Calculated properties

| formula | system | functional | remark | shortest Hf–O bond length [Å] | distance from Hf to its farthest bonded O neighbor [Å] | Hf–O bond length to the adsorbate [Å] |
|---|---|---|---|---|---|---|
| hydroxylated monoclinic HfO2(-111), with 2.3 terminal OH and 2.3 bridging OH per nm² | surface Hf atom (bonded to 6 O, and to O of the adsorbate; 1.6 Å below the adsorbate-free surface's top heavy atom; one of 2 alike) beside the adsorbed product of the step O-H* + Si(nPr)(OMe)3 → O-Si(nPr)(OMe)2* + MeOH, coverage 0.76 per nm² | r2SCAN+rVV10 | the product may have lower forms | 2.03 | 2.22 | 2.19 |